We ran GGA-PBE on ordered Cd<sub>0.5</sub>Zn<sub>0.5</sub>O (space group No. 8) ((001) in-plane biaxial strain of -1%) and found that its strain energy per atom is 1.136 meV per atom and its avg. in-plane stress (+ = tension) is -1.210 GPa.